Calculated properties

Within DFT-PBEsol, SnTiSi2O8 [Immm] (in the SnGeSi2O8 lattice) (remark: doubtful) is found to have an effective mass of electrons of 1.90 m₀.

Within DFT-r2SCAN, AlInN2 [P-6m2] is found to have an effective mass of electrons of 0.16 m₀.

Within rev-vdW-DF2, Sn2AsBr [Pmn21] (remark: doubtful: the gap is so narrow that the bands may be inverted) is found to have an effective mass of electrons of 0.19 m₀.

Zr3Ge3N8 [C2] (-0.5% biaxial strain parallel to (100)) was studied in DFT-r2SCAN, where its effective mass of electrons equals 0.71 m₀.

Within DFT-r2SCAN, a nanosheet of ZrSSe is found to have an effective mass of electrons of 0.48 m₀.

h-boron nitride [P6_3/mmc] (ε_[1-100] = -1.5%, uniaxial) was studied in DFT (LDA), where its effective mass of electrons equals 0.53 m₀.

Within DFT-PBE, Li6NBr3 [I4/m] (ε_[100] = -3%, uniaxial) is found to have an effective mass of electrons of 0.35 m₀.

Within GLLB-SC, B2NP [P-6m2] (under 1 GPa pressure) is found to have an effective mass of electrons of 0.10 m₀.